First-principles data

Compound	Space group	Case	Functional	Remark	Result
clean monoclinic ZrO2(-111)	-	ordered monolayer of the alcohol C4H10O (R-OH → RO* + H*, R = butyl, H* on a surface anion), 2.25 molecules per nm², 1 per cell	r2SCAN+rVV10 on rev-vdW-DF2 geometries	not checked against measurements	reaction energy per molecule relative to the uncoated surface and gas-phase molecules (negative = favorable) -1.91 eV
a shorted capacitor of polar (Pca21) Hf0.5Zr0.5O2 (001) between RuAl(110) electrodes	-	8 cation planes thick, ordered alloy, CsCl-type RuAl strained to fit the film, abrupt single-domain model, polarization counted from cubic fluorite, with 1/2 F added for each outermost cation at its top interface, polarized away from the top interface	r2SCAN+rVV10	not checked against measurements	out-of-plane electric field E_z inside the film (negative if antiparallel to P) 1.1 MV/cm
amorphous Ga-Zn mixed oxide with a molar Ga-to-Zn ratio of 2:1	-	O atom (bonded to 1 Ga and 2 Zn; 3.06 Å from the defect) at an O vacancy holding one H (charge +1; as H on metal; the missing O was bonded to 2 Ga and 1 Zn; nearest metals Ga at 1.9 Å, Zn at 2.0 Å, Ga at 2.5 Å, Ga at 2.5 Å and Zn at 3.5 Å)	r2SCAN	such values missed their lab check; a learned potential made the glass; includes a lasting rearrangement of the glass	¹⁷O quadrupole coupling constant (C_Q) 5.10 MHz; asymmetry η_Q of the quadrupole coupling tensor 0.31
H/Si(110) (H-capped everywhere but the reacting site)	-	band of the Ge-H stretch of GeH bonded to Ge and two Si (one mode per cell) at the reacting site after the step SiH3CH3(g) → SiH2CH3* + H* (at two bonded surface atoms (bare Ge and bare Ge)), 1.3 nm² cell	PBEsol	the product may have lower forms	harmonic frequency ω 1990 1/cm
vitreous GeS2	-	one HCl molecule, at one cell's bottleneck, centred 2.34 Å from the nearest atom of the undisturbed glass, closest contact H to S 2.69 Å	transition-state theory on r2SCAN+rVV10	not checked against measurements; a learned potential made the glass; may hold only below about 10^4 Pa; for the intact gas, which may also react with the glass; the top is approximate, as no saddle converged; uncertain by an order of magnitude or more; a real film may be far more permeable	log10 permeability coefficient (mol m⁻¹ s⁻¹ Pa⁻¹) for that cell at 25 °C, dilute gas -22.3
4H-SiC	P63mc	Cl on C's site next to Sc on Si's site, 4H polytype, charge +1, spin 1/2, on the quasi-cubic site of C and the quasi-cubic site of Si, about Cs symmetry	DD-PBE0 on HSE06 geometries	-	integrated spin density summed over all C sites 0.25 electrons; integrated spin density summed over all Cl sites 0.02 electrons; integrated spin density summed over all Sc sites 0.00 electrons; integrated spin density summed over all Si sites 0.72 electrons
amorphous Ga-Zn mixed oxide with a molar Ga-to-Zn ratio of 1:5	-	Zn atom (bonded to 5 O; 2.82 Å from the defect) at interstitial H (charge -1; as a hydroxyl; nearest metals Zn at 2.3 Å, Zn at 2.3 Å, Zn at 2.4 Å, Zn at 2.4 Å and Zn at 2.5 Å)	HSE06 on r2SCAN geometries	such values missed their lab check; a learned potential made the glass; it may ionize in a larger cell; metals trap two of the electrons, and in HSE06 such forms are almost never as stable as charge +1; includes a lasting rearrangement of the glass	⁶⁷Zn quadrupole coupling constant (C_Q) -13.2 MHz
amorphous Al2O3 film on amorphous SiO2	-	O atom (bonded to 3 Al at 1.74 to 1.91 Å; 3.6 Å from the defect's centre; 1.5 Å into the amorphous Al2O3 from the interface) at an O vacancy with added 2 F (charge 0; 0.2 Å into the amorphous Al2O3 from the interface) in a stack	HSE06 ΔSCF	atoms' shifts narrowly missed their lab check; one small model of the interface	core-level shift (CLS) of O 1s from its mean binding energy inside the pristine (defect-free) amorphous Al2O3 -0.48 eV